First-principles data

Within DFT (PBEsol), the band of the umbrella of CH3 bonded to N (4 modes per cell) at the reacting site after the step Hf(NEtMe)4 → Hf(NEtMe)3* + NEtMe* on adsorbate-free Si(100) with tilted dimers in a p(2×2) arrangement (1.2 nm² supercell) (remark: not checked against measurements; the product may have lower forms; rough, from few k-points) is found to have an infrared intensity per cell, sum of the two in-plane polarizations of 99 km/mol.
Within DFT (PBEsol), the band of the bend of OH bonded to Si (mixed with the Si-O stretch of OH bonded to Si; 3 modes per cell) at the reacting site after the step O-H* + HfBr4 → O-HfBr3* + HBr on hydroxylated α-cristobalite SiO2(101) (single silanols, 4.9 OH/nm²) (1.6 nm² supercell) (remark: not checked against measurements; the product may have lower forms; less sure, as it couples to atoms that were held; rough, from few k-points) is found to have an infrared intensity per cell, sum of the two in-plane polarizations of 630 km/mol.